DFT results

Compound	Space group	Case	Theory	Result
Zn2AuGaTe4	I-42m	-	r²SCAN+rVV10	formation energy -0.38 eV atom⁻¹
(106)-oriented intermetallic Nb$_3$W surface	P4/mmm	-	r2SCAN meta-GGA	work function φ 4.63 eV
BiHfSbO$_4$S	P2$_1$/c	-	r²SCAN+rVV10, without spin-orbit coupling, over all directions	effective mass of electrons 0.33 m₀
Y$_3$ZrO$_6$ (yttrium zirconium oxide)	R-3	-	HSE06 hybrid DFT	computed minimum direct band gap 1.06 eV
KTlSc$_4$Te$_8$ (potassium thallium scandium telluride)	R3m	-	DFT (PBEsol)	volume 33.5 Å^3/atom
Li$_3$Be$_3$As$_2$P	Cmme	-	HSE06 hybrid DFT	computed minimum direct band gap 2.01 eV
intermetallic Hf$_3$RuOs$_2$	Cmmm	-	phonons alone in r²SCAN, at 300 K	electron MFP at room temperature from r²SCAN 65.0 nm
PbBiNiNbO$_6$	R3	-	r²SCAN+U	magnetization M 0.00 μB per atom
beta-sodium metavanadate	Pnma	-	DD-r²SCANH	DD-r2SCANH minimum direct gap minus fundamental gap 0.06 eV
Ta$_2$V$_4$O$_9$ (tantalum vanadium oxide)	P-3c1	-	r²SCANh	maximum on-site magnetic moment 2.15 μ_B; volume magnetization μ$_{0M}$ 0.00 T; energy of the lowest non-ferromagnetic order relative to the ferromagnetic state -204 meV per magnetic atom
CaTi$_2$O$_4$ (calcium titanium oxide)	Cmcm	-	Meep, on r²SCAN	wire-grid polarizer extinction ratio at 193 nm 30.5 dB; TM transmittance of the wire-grid polarizer at 193 nm 29 %
Sc$_4$BiS$_2$ (scandium bismuth sulfide)	Cmcm	-	r2SCAN meta-GGA	crystal density 5.15 g cm⁻³; energy relative to the most stable decomposition products 9 meV atom⁻¹; cohesive energy 4.96 eV atom⁻¹; density of states at the Fermi level 0.38 per eV per atom
CsGeH$_3$	P2$_1$/m	-	r²SCAN+rVV10	computed minimum direct band gap 2.74 eV
CsSbTeO$_6$	Imma	start: r²SCAN	G₀W₀@r²SCAN	lowest direct E$_g$^QP (G0W0 from r2SCAN) 3.75 eV; energy of the minimum direct gap above E$_g$ in r²SCAN-based G₀W₀ 0.42 eV
Ag$_3$PSe$_4$	I-42m	temperature: 600, bands: hse06, doping: 21	Boltzmann transport at a constant relaxation time (r²SCAN's bands fitted to HSE06's, with spin-orbit coupling)	p-type PF_max (600 K, τ = 10 fs) 70.3 μW/(cm K²); maximum p-type power factor along the best axis at 600 K (τ = 10 fs) 78.9 μW/(cm K²); p-type power factor anisotropy at 600 K (best-axis peak over worst-axis value at the same doping) 1.5
ordered Mg$_{2.5}$Zn$_{0.5}$SbAs	P3m1	temperature: 300, bands: hse06, carriers: electrons, doping: 19	r²SCAN's bands fitted to HSE06's (with spin-orbit coupling)	E$_g$ used (HSE06+SOC) 0.43 eV
intermetallic Dy$_2$MgSn$_2$	P4/mbm	-	r2SCAN meta-GGA	formation energy -0.72 eV atom⁻¹
wurtzite BeO	P63mc	-	r2SCAN meta-GGA	maximum electromechanical coupling coefficient k_t² 0.2 %; highest longitudinal piezoelectric charge constant 0.6 pC/N; maximum longitudinal piezoelectric stress coefficient 0.26 C m⁻²; maximum effective transverse piezoelectric coefficient e$_{31}$,f 0.21 C m⁻²; piezoelectric voltage coefficient g$_{33}$ along the direction of its maximum 9.8 mV m/N; maximum energy harvesting figure of merit e$_{31}$,f²/ε 0.7 GPa
GaHfNbO$_6$ (gallium hafnium niobium oxide)	I-4	gap: HSE06, wavelength: 193, period: 100, width: 30, height: 150	Meep, on r²SCAN with the gap of HSE06	wire-grid polarizer extinction ratio at 193 nm 38.8 dB; TM transmittance of the wire-grid polarizer at 193 nm 29 %
Y2AsSe	R-3m	-	r2SCAN meta-GGA	crystal density 5.65 g cm⁻³; energy relative to the most stable decomposition products -7 meV atom⁻¹; cohesive energy 5.40 eV atom⁻¹; density of states at the Fermi level 0.34 per eV per atom
FeTaO4	P21/c	-	r²SCAN+U	modulus of elasticity in shear 106 GPa; elastic modulus 273 GPa
TiAl7	P4/mmm	spin-orbit: if heavy	r²SCAN with the coupling to phonons	electronic heat capacity coefficient calculated with r2SCAN, after any correction for spin-orbit interaction 17.74 mJ/(mol K²)
Cs$_2$SnBrCl$_5$	I4mm	-	r2SCAN meta-GGA	volume 32.9 Å^3/atom
Ba$_2$LaAgTi$_4$O$_{12}$	Amm2	-	r²SCANh, of the electrons alone, at long wavelengths	birefringence 0.082; refractive index n 2.326